DFT results

RPBE//r2SCAN+rVV10 run on amorphous SiO2 with a surface OH concentration of 4.1 × 10¹⁴ cm⁻², etch step (*O)SiF3 + CH3F(g) → *OCH3 + SiF4(g) (CH3F breaking the last Si-O back bond; once the site has reacted with 2 HF), at the Si that starts bonded to F at 1.56, F at 1.57, F at 1.57 and O at 1.60 Å, whose 1.60 Å bond breaks, 1.45 nm² cell (remark: not checked against measurements; a better way to the gas may need less; one patch of a glass that a learned potential made; one site of one small amorphous model; the surface is metastable, as it has a lower form) finished: desorption energy of the gaseous product = -0.38 eV